Simulation summary

According to GGA-PBEsol, nickel monophosphide (NiP) [P63/mmc] (with the lattice vectors of NiAs) has a net spin moment of 0.00 μB per atom. At the GGA-PBEsol level, AlCu3Ni2 [Pm] shows a net spin moment of 0.07 μB per atom. According to HSE06 hybrid DFT, Ta2RuFePb4O12 [I4/mmm] has a net spin moment of 0.30 μB per atom. According to GGA-PBEsol, NiPdPtFe [Pmmm] has a net spin moment of 1.16 μB per atom. According to r2SCAN meta-GGA, Ni2GeO4 [Fd-3m] (-0.75% biaxial strain in the (001) plane) has a net spin moment of 0.57 μB per atom. According to GGA-PBE, ZrMnO3 [R3c] ((0001) plane strained biaxially by -3%, remaining dimensions unchanged) has a net spin moment of 0.00 μB per atom. According to GGA-PBE, MnGeO4 [Cmmm] (applied [001]–[010] shear of +3%) has a net spin moment of 0.00 μB per atom. At the GGA-PBE level, double perovskite WFeBa2O6 [Fm-3m] (biaxially strained by -1% in the (001) plane) shows a net spin moment of 0.40 μB per atom. According to vdW-DF-cx, BaMnGe [P4/nmm] (-2.4% biaxial strain in the (001) plane) has a net spin moment of 0.00 μB per atom. According to DFT-LDA, V2MnCrO8 [C2/m] ((001) plane strained biaxially by +1%, remaining dimensions unchanged) has a net spin moment of 0.58 μB per atom. At the revTPSS level, FeNa2O3 [Cmc21] (biaxially strained by -0.5% in the (001) plane) shows a net spin moment of 0.00 μB per atom. At the GGA-PBEsol level, Ce2SnS5 [Pbam] (+1% biaxial strain in the (100) plane) shows a net spin moment of 0.17 μB per atom. At the r2SCAN meta-GGA level, BiAuCo2 [P21] (external pressure of 4 GPa) shows a net spin moment of 0.84 μB per atom. At the vdW-DF level, CuCo [P-6m2] (biaxially strained by +1.6% in the (10-10) plane) shows a net spin moment of 0.79 μB per atom. At the GGA-PBE level, NaCu3F7 [C2/c] (-1.5% biaxial strain in the (010) plane) (remark: doubtful) shows a net spin moment of 0.09 μB per atom. According to r2SCAN meta-GGA, CsCl-type CuTi has a net spin moment of 0.48 μB per atom.